Calculations on monoclinic RuNiGeSi in P2₁ with SevenNet-l3i5 (machine-learned potential) yield a ΔH_f of -0.45 eV atom⁻¹.

Calculations on tetragonal GaAl₂ in I4/mmm with SCAN (remark: doubtful: it includes the strain energy of another functional's geometry) yield a ΔH_f of 0.02 eV atom⁻¹.

With r2SCAN+D3(BJ), we obtain for Bi2Sb2Se3Te2S in Pm (remark: doubtful: it includes the strain energy of another functional's geometry) a ΔH_f of -0.31 eV atom⁻¹.

Calculations on In3AlGa2As3Sb3 in P31m with PET-OMat-S (machine-learned potential) yield a ΔH_f of -0.13 eV atom⁻¹.

Calculations on orthorhombic TaNbB₂ in Amm2 with GGA-PBEsol yield a ΔH_f of -0.87 eV atom⁻¹.

Calculations on a sheet of orthorhombic MnFePBr in Pmm2 (1L) with rVV10 yield a ΔH_f of -0.01 eV atom⁻¹.

Calculations on a sheet of WMoTe4 in Pmma (1 layer) with optB88-vdW (remark: doubtful: it includes the strain energy of another functional's geometry) yield a ΔH_f of 0.00 eV atom⁻¹.

With GGA-PBEsol, we obtain for VCoSi in F-43m (remark: doubtful: it includes the strain energy of another functional's geometry) a ΔH_f of -0.59 eV atom⁻¹.